Computed values

- amorphous SiO2 with 4.1 F per nm², etch step (*O)SiF3 + CHF3(g) → *OCHF2 + SiF4(g) (CHF3 breaking the last Si-O back bond; once the site has reacted with 1 HF), at the Si that starts bonded to F at 1.56, F at 1.57, F at 1.57 and O at 1.61 Å, whose 1.61 Å bond breaks, 1.45 nm² cell: r²SCAN+rVV10 (remark: one patch of a glass that a learned potential made; one site of one small amorphous model; the surface is metastable, as it has a lower form) length of the new O-C bond in the product 1.37 Å